First-principles data

formula  symmetry  case  functional  shortest In–P bond length at peak stress among bonds present in the unstrained crystal [Å]  max. In-P interatomic distance at max. stress (zero-strain neighbor list) [Å]  shortest Mg–P bond length at peak stress among bonds present in the unstrained crystal [Å]  max. Mg-P interatomic distance at max. stress (zero-strain neighbor list) [Å]
InP  F4̄3m  ordered alloy with Mg on 1 of 8 In sites, neutral In7MgP8 cell of symmetry F-43m, in tension along [111], other stresses relaxed  r2SCAN meta-GGA  2.57  3.00  2.58  2.81